r2SCAN+rVV10 run on PbSnBr4 in P4/nmm finished: calculated minimum direct band gap = 1.955 eV
PBE0@PBE run on trigonal Cd2S2SeZn in P3m1 finished: calculated minimum direct band gap = 2.188 eV